First-principles data

formula; symmetry; system; theory; result
CaTl2O4; Cmcm; Pb substituting for Tl, 1 in 12; PBEsol; substitution energy -0.66 eV
ordered AlTa0.5Nb0.5O4; #5; neutral O vacancy (site 2 of 4), 24-atom cell, from the pure elements; r2SCAN; formation energy 5.76 eV